| Compound | Symmetry | Theory | Result |
|---|---|---|---|
| Y3Ge2Se | Immm | DFT (r2SCAN) | average imaginary part of the interband relative permittivity (800–2500 nm) 17 |
| KCdSbBr6 | P312 | hybrid DFT (HSE06) | calculated Eg (direct) 3.65 eV; calculated SOC-corrected band gap 3.35 eV; calculated direct band gap with SOC 3.35 eV |
| LaPd8Cu4 | I4/mmm | DFT (r2SCAN) | unscreened free-electron (Drude) plasma energy 3.77 eV; minimum unscreened plasma energy over polarizations 3.59 eV; lowest plasmon energy 8.05 eV; plasmonic figure of merit −ε′/ε″ at 633 nm 0.15; solar absorptivity of the opaque material 41 %; visible light transmittance of a 10 nm film 25 % |
| RbBaCoH6 | F-43m | DFT (r2SCAN) | minimum cobalt–hydrogen bond distance d_min 1.55 Å; minimum barium–hydrogen bond distance d_min 2.85 Å; minimum rubidium–hydrogen bond distance d_min 2.85 Å |